formula & case & theory & remark & calculated gap between the doped cell's filled and empty bands (at the sampled k-points) [eV] \\
\hline
cubic SrTiO$_3$ (Pm-3m) containing 1.0×10²¹ cm⁻³ substitutional Ce on Ti sites (6.25% site fraction) & periodic array of neutral dopants, at the undoped r2SCAN lattice, no spin-orbit coupling & TASK on r2SCAN geometries & not checked against measurements; forms that distort the whole host were lower & 2.797 \\